Computed values

At the scalar-relativistic ωB97M-V level, the isolated neutral Ni–Zn diatomic system (lowest-energy state found, with respect to the isolated atoms) (remark: not checked against measurements) shows an interaction energy ΔE_int at 0.6 Å of 692.6 eV, an interaction energy ΔE_int at 0.7 Å of 411.9 eV, an interaction energy ΔE_int at 0.8 Å of 248.8 eV, an interaction energy ΔE_int at 0.9 Å of 149.7 eV, an interaction energy ΔE_int at 1 Å of 91.73 eV and an interaction energy ΔE_int at 1.1 Å of 57.08 eV.

According to scalar-relativistic CCSD(T), the isolated neutral Co–As diatomic system (lowest-energy state found, with respect to the isolated atoms) (remark: not checked against measurements) has an interaction energy ΔE_int at 0.25 Å of 9249.7 eV, an interaction energy ΔE_int at 0.8 Å of 274.2 eV, an interaction energy ΔE_int at 0.9 Å of 165.2 eV, an interaction energy ΔE_int at 1.1 Å of 59.60 eV, an interaction energy ΔE_int at 1.2 Å of 36.12 eV and an interaction energy ΔE_int at 1.3 Å of 21.55 eV.

At the scalar-relativistic CCSD(T) level, an isolated pair of neutral O and I atoms (lowest electronic state found, relative to the separate atoms) (remark: not checked against measurements) shows an interaction energy ΔE_int at 1.8 Å of -2.325 eV.

At the scalar-relativistic Hartree-Fock level, the isolated neutral Mg–Kr diatomic system (lowest-energy state found, with respect to the isolated atoms) (remark: not checked against measurements) shows an interaction energy ΔE_int at 1.1 Å of 64.00 eV, an interaction energy ΔE_int at 1.2 Å of 46.08 eV, an interaction energy ΔE_int at 1.3 Å of 33.06 eV, an interaction energy ΔE_int at 1.4 Å of 23.60 eV, an interaction energy ΔE_int at 1.5 Å of 16.83 eV and an interaction energy ΔE_int at 1.6 Å of 12.06 eV.

According to scalar-relativistic MP2, the isolated neutral Lu–Os diatomic system (lowest-energy state found, with respect to the isolated atoms) (remark: not checked against measurements; lacks spin-orbit coupling, which matters here) has an interaction energy ΔE_int at 1.1 Å of 152.3 eV, an interaction energy ΔE_int at 1.2 Å of 89.83 eV, an interaction energy ΔE_int at 1.3 Å of 51.96 eV and an interaction energy ΔE_int at 1.4 Å of 28.76 eV.

At the scalar-relativistic CCSD(T) level, the isolated neutral Y–Ru diatomic system (lowest-energy state found, with respect to the isolated atoms) (remark: not checked against measurements; less sure, as one determinant describes the pair poorly) shows an interaction energy ΔE_int at 1.6 Å of 3.438 eV, an interaction energy ΔE_int at 1.8 Å of -2.304 eV and an interaction energy ΔE_int at 2 Å of -3.583 eV.

According to scalar-relativistic PBE0, an isolated pair of neutral He and Ag atoms (lowest electronic state found, relative to the separate atoms) (remark: not checked against measurements) has an interaction energy ΔE_int at 0.7 Å of 70.87 eV, an interaction energy ΔE_int at 0.8 Å of 44.02 eV, an interaction energy ΔE_int at 0.9 Å of 27.80 eV, an interaction energy ΔE_int at 1 Å of 17.67 eV, an interaction energy ΔE_int at 1.1 Å of 11.29 eV and an interaction energy ΔE_int at 1.2 Å of 7.293 eV.

According to scalar-relativistic MP2, an isolated pair of neutral Sc and Pd atoms (lowest electronic state found, relative to the separate atoms) (remark: not checked against measurements) has an interaction energy ΔE_int at 0.7 Å of 540.2 eV, an interaction energy ΔE_int at 0.8 Å of 309.7 eV, an interaction energy ΔE_int at 0.9 Å of 183.6 eV, an interaction energy ΔE_int at 1 Å of 111.6 eV, an interaction energy ΔE_int at 1.1 Å of 68.34 eV and an interaction energy ΔE_int at 1.2 Å of 41.35 eV.

At the scalar-relativistic r2SCAN level, the isolated neutral Ca–Cs diatomic system (lowest-energy state found, with respect to the isolated atoms) (remark: not checked against measurements) shows an interaction energy ΔE_int at 1.2 Å of 94.56 eV, an interaction energy ΔE_int at 1.3 Å of 67.89 eV, an interaction energy ΔE_int at 1.4 Å of 49.36 eV, an interaction energy ΔE_int at 1.5 Å of 35.84 eV, an interaction energy ΔE_int at 1.6 Å of 26.23 eV and an interaction energy ΔE_int at 1.8 Å of 14.35 eV.

According to scalar-relativistic r2SCAN, the isolated neutral Cl–Se diatomic system (lowest-energy state found, with respect to the isolated atoms) (remark: not checked against measurements) has an interaction energy ΔE_int at 0.5 Å of 1138.6 eV, an interaction energy ΔE_int at 0.6 Å of 626.4 eV, an interaction energy ΔE_int at 0.7 Å of 373.4 eV, an interaction energy ΔE_int at 0.8 Å of 238.5 eV, an interaction energy ΔE_int at 0.9 Å of 157.2 eV and an interaction energy ΔE_int at 1 Å of 104.0 eV.

At the scalar-relativistic r2SCAN level, the isolated neutral Ca–Pt diatomic system (lowest-energy state found, with respect to the isolated atoms) (remark: not checked against measurements) shows an interaction energy ΔE_int at 0.3 Å of 8884.0 eV, an interaction energy ΔE_int at 0.35 Å of 5961.2 eV, an interaction energy ΔE_int at 0.4 Å of 4105.0 eV, an interaction energy ΔE_int at 0.45 Å of 2892.2 eV, an interaction energy ΔE_int at 0.5 Å of 2090.7 eV and an interaction energy ΔE_int at 0.6 Å of 1164.9 eV.

At the scalar-relativistic ωB97M-V level, the isolated neutral Ca–Ba diatomic system (lowest-energy state found, with respect to the isolated atoms) (remark: not checked against measurements) shows an interaction energy ΔE_int at 0.25 Å of 11265.5 eV, an interaction energy ΔE_int at 0.3 Å of 7253.9 eV, an interaction energy ΔE_int at 0.35 Å of 4900.0 eV, an interaction energy ΔE_int at 0.4 Å of 3455.5 eV, an interaction energy ΔE_int at 0.45 Å of 2523.2 eV and an interaction energy ΔE_int at 0.5 Å of 1877.0 eV.

According to scalar-relativistic PBE0, the isolated neutral As–In diatomic system (lowest-energy state found, with respect to the isolated atoms) (remark: not checked against measurements) has an interaction energy ΔE_int at 1.3 Å of 45.01 eV, an interaction energy ΔE_int at 1.4 Å of 28.93 eV, an interaction energy ΔE_int at 1.5 Å of 18.47 eV, an interaction energy ΔE_int at 1.6 Å of 11.55 eV, an interaction energy ΔE_int at 1.8 Å of 3.900 eV and an interaction energy ΔE_int at 2 Å of 0.679 eV.

At the scalar-relativistic r2SCAN level, the isolated neutral Na–Sn diatomic system (lowest-energy state found, with respect to the isolated atoms) (remark: not checked against measurements) shows an interaction energy ΔE_int at 1.2 Å of 40.18 eV, an interaction energy ΔE_int at 1.3 Å of 26.64 eV, an interaction energy ΔE_int at 1.4 Å of 18.05 eV, an interaction energy ΔE_int at 1.5 Å of 12.42 eV, an interaction energy ΔE_int at 1.6 Å of 8.597 eV and an interaction energy ΔE_int at 1.8 Å of 3.946 eV.

At the scalar-relativistic ωB97M-V level, the isolated neutral Mn–Xe diatomic system (lowest-energy state found, with respect to the isolated atoms) (remark: not checked against measurements) shows an interaction energy ΔE_int at 0.3 Å of 8417.0 eV, an interaction energy ΔE_int at 0.35 Å of 5695.3 eV, an interaction energy ΔE_int at 0.4 Å of 4003.9 eV, an interaction energy ΔE_int at 0.45 Å of 2885.4 eV, an interaction energy ΔE_int at 0.5 Å of 2080.0 eV and an interaction energy ΔE_int at 0.6 Å of 1123.8 eV.

At the scalar-relativistic ωB97M-V level, the isolated neutral P–K diatomic system (lowest-energy state found, with respect to the isolated atoms) (remark: not checked against measurements) shows an interaction energy ΔE_int at 1 Å of 82.94 eV, an interaction energy ΔE_int at 1.1 Å of 53.33 eV, an interaction energy ΔE_int at 1.2 Å of 34.43 eV, an interaction energy ΔE_int at 1.3 Å of 22.46 eV, an interaction energy ΔE_int at 1.4 Å of 14.87 eV and an interaction energy ΔE_int at 1.5 Å of 10.00 eV.

At the scalar-relativistic Hartree-Fock level, the isolated neutral Kr–Ru diatomic system (lowest-energy state found, with respect to the isolated atoms) (remark: not checked against measurements) shows an interaction energy ΔE_int at 0.3 Å of 9742.4 eV, an interaction energy ΔE_int at 0.4 Å of 4617.6 eV, an interaction energy ΔE_int at 0.45 Å of 3307.4 eV, an interaction energy ΔE_int at 0.5 Å of 2355.4 eV, an interaction energy ΔE_int at 0.6 Å of 1290.8 eV and an interaction energy ΔE_int at 0.7 Å of 772.0 eV.

According to scalar-relativistic PBE0, the isolated neutral F–Cd diatomic system (lowest-energy state found, with respect to the isolated atoms) (remark: not checked against measurements) has an interaction energy ΔE_int at 0.5 Å of 864.6 eV, an interaction energy ΔE_int at 0.6 Å of 479.1 eV, an interaction energy ΔE_int at 0.7 Å of 279.5 eV, an interaction energy ΔE_int at 0.8 Å of 169.7 eV, an interaction energy ΔE_int at 0.9 Å of 105.7 eV and an interaction energy ΔE_int at 1 Å of 66.67 eV.

At the scalar-relativistic PBE0 level, the isolated neutral Cd–Tl diatomic system (lowest-energy state found, with respect to the isolated atoms) (remark: not checked against measurements) shows an interaction energy ΔE_int at 0.9 Å of 517.3 eV, an interaction energy ΔE_int at 1 Å of 331.0 eV and an interaction energy ΔE_int at 1.1 Å of 216.1 eV.

At the scalar-relativistic Hartree-Fock level, the isolated neutral Li–Nb diatomic system (lowest-energy state found, with respect to the isolated atoms) (remark: not checked against measurements) shows an interaction energy ΔE_int at 0.35 Å of 785.9 eV, an interaction energy ΔE_int at 0.4 Å of 564.1 eV, an interaction energy ΔE_int at 0.45 Å of 411.0 eV, an interaction energy ΔE_int at 0.5 Å of 304.8 eV, an interaction energy ΔE_int at 0.6 Å of 177.0 eV and an interaction energy ΔE_int at 0.7 Å of 109.8 eV.

At the scalar-relativistic LDA level, the isolated neutral Ar–Ag diatomic system (lowest-energy state found, with respect to the isolated atoms) (remark: not checked against measurements) shows an interaction energy ΔE_int at 1.2 Å of 51.02 eV, an interaction energy ΔE_int at 1.3 Å of 33.78 eV, an interaction energy ΔE_int at 1.4 Å of 22.27 eV, an interaction energy ΔE_int at 1.5 Å of 14.56 eV, an interaction energy ΔE_int at 1.6 Å of 9.444 eV and an interaction energy ΔE_int at 1.8 Å of 3.882 eV.

At the scalar-relativistic PBE0 level, the isolated neutral Mg–P diatomic system (lowest-energy state found, with respect to the isolated atoms) (remark: not checked against measurements) shows an interaction energy ΔE_int at 1.5 Å of 8.771 eV, an interaction energy ΔE_int at 1.6 Å of 5.744 eV, an interaction energy ΔE_int at 1.8 Å of 1.929 eV, an interaction energy ΔE_int at 2 Å of 0.192 eV and an interaction energy ΔE_int at 2.2 Å of -0.422 eV.

At the scalar-relativistic CCSD(T) level, an isolated pair of neutral Ga and Pt atoms (lowest electronic state found, relative to the separate atoms) (remark: not checked against measurements; lacks spin-orbit coupling, which matters here) shows an interaction energy ΔE_int at 1 Å of 186.2 eV, an interaction energy ΔE_int at 1.1 Å of 117.0 eV, an interaction energy ΔE_int at 1.2 Å of 72.42 eV, an interaction energy ΔE_int at 1.3 Å of 44.11 eV, an interaction energy ΔE_int at 1.4 Å of 26.08 eV and an interaction energy ΔE_int at 1.5 Å of 14.56 eV.

At the scalar-relativistic Hartree-Fock level, an isolated pair of neutral Fe and Ni atoms (lowest electronic state found, relative to the separate atoms) (remark: not checked against measurements) shows an interaction energy ΔE_int at 1.2 Å of 33.18 eV, an interaction energy ΔE_int at 1.3 Å of 22.87 eV, an interaction energy ΔE_int at 1.4 Å of 15.94 eV, an interaction energy ΔE_int at 1.5 Å of 11.30 eV, an interaction energy ΔE_int at 1.6 Å of 8.277 eV and an interaction energy ΔE_int at 1.8 Å of 4.568 eV.